DFT results

At the HSEsol level, niobium pentafluoride (C2/m) (remark: it relaxed far from the starting structure) shows a ΔEf of -3.24 eV atom⁻¹. As measured, it has a formation enthalpy of -1813.8 kJ/mol (298 K).
According to AM05, B19 TiPt has a ΔEf of -0.93 eV atom⁻¹.
According to HSE06, palladium thiophosphate (P-3m1) has a ΔEf of -0.45 eV atom⁻¹.
At the r2SCANh level, monoclinic CuF2 (P21/c) shows a ΔEf of -1.96 eV atom⁻¹. Experiment gives it a formation enthalpy of -542.7 kJ/mol (298 K).
According to HSE06, cubic zirconium(IV) nitride has a ΔEf of -1.63 eV atom⁻¹.
According to r2SCAN+D4, Cs2HgSn3S8 (P212121) has a ΔEf of -0.74 eV atom⁻¹.
According to vdW-DF2, gallium antimonide has a ΔEf of -0.18 eV atom⁻¹. In experiments on GaSb (F-43m), the formation enthalpy is -41.7 kJ/mol (ZnS type, 298 K).
According to r2SCAN+D3, Mo2C (Pbcn) has a ΔEf of -0.14 eV atom⁻¹. Measurements on it find a formation enthalpy of -52.3 kJ/mol (orthorhombic, 298 K).
At the PBE level, Na2Be4(B2O5)(BO3)2 (P1) shows a ΔEf of -2.50 eV atom⁻¹.
At the PBE level, AuCd-type MoPt shows a ΔEf of -0.33 eV atom⁻¹.
At the r2SCAN+rVV10 level, KH (Fm-3m) shows a ΔEf of -0.31 eV atom⁻¹. Measurements on it find a formation enthalpy of -57.7 kJ/mol (fcc).
According to optB86b-vdW, Na2In2GeS6 (Cc) has a ΔEf of -0.79 eV atom⁻¹.